* W3Ag [P2/m, No. 10], -2% strain applied along the [010] axis: EAM (force field) average volume per atom 16.6 Å^3/atom
* Pb3ZnS4 [R-3m, No. 166], at 2 GPa: PET-OMat-S (machine-learned potential) average volume per atom 23.4 Å^3/atom
* Cs3Bi [Fm-3m, No. 225]: GGA-PBE average volume per atom 53.7 Å^3/atom
* Fe4Co5Pt [Cmmm], +0.5% uniaxial strain along [001]: PET-OMat-S (machine-learned potential) average volume per atom 12.0 Å^3/atom
* NbPtTe4 [P2/m, No. 10]: PBE+D3(BJ) average volume per atom 25.7 Å^3/atom
* Sr2NbTiO6 [P4/mmm]: SevenNet-l3i5 (machine-learned potential) average volume per atom 13.0 Å^3/atom
* Ti3SiO8 [R-3, No. 148]: rigid-ion Morse (force field) average volume per atom 9.4 Å^3/atom
* Mg2Cd2TeSe3 [R3m]: GGA-PBE average volume per atom 30.7 Å^3/atom
* Y2O2Se [I4/mmm, No. 139], at 6 GPa: PET-OMat-S (machine-learned potential) average volume per atom 16.7 Å^3/atom
* LaBrCl2 [Pm, No. 6], +1.5% strain applied along the [100] axis: GGA-PBE average volume per atom 29.2 Å^3/atom
* HfZr2CN2 [P3m1], +2.4% uniaxial strain along [0001]: PET-OMAD-S (machine-learned potential) average volume per atom 12.1 Å^3/atom
* BaPbSn2O6 [P4/mmm, No. 123], +1% strain applied along the [001] axis: GGA-PBE average volume per atom 14.3 Å^3/atom
* HfZrO4 [P-4m2, No. 115], -3% strain applied along the [001] axis: PW91 average volume per atom 11.1 Å^3/atom
* TiMo2NbS8 [P3m1]: PBE+D3(BJ) average volume per atom 17.8 Å^3/atom
* Zr4O7Te [Pmm2, No. 25]: MACE-MPA-0 (machine-learned potential) (remark: doubtful: it relaxed to a cell whose proportions differ from the given one's by over 8%) average volume per atom 15.6 Å^3/atom
* Cd4S2SeTe [Pm, No. 6]: r²SCAN average volume per atom 28.7 Å^3/atom